Computed values

## wurtzite AlN, arsenic substitutional on nitrogen (As(N)), charge +1, spin 1/2, about C3v symmetry, nucleus: Al with 4 N at 1.90 to 1.91 Å, 3.13 Å from the atom with the most spin
HSE results
²⁷Al CQ: 1.11 MHz
η_EFG: 0.00
Voronoi atomic spin population ρ: 0.004 electrons
p contribution to the site's PAW-sphere spin magnetisation: -0.002 electrons

## α-Al2O3 (space group R-3c), Zn on Al's site, charge +1, spin 1, about C3 symmetry, nucleus: Al with 6 O at 1.84 to 1.98 Å, 1.9 Å from the atom with the most spin, mean of 3 alike
r2SCAN on HSE06 geometries results
remark: the sign means little, as η is near 1
²⁷Al CQ: -1.95 MHz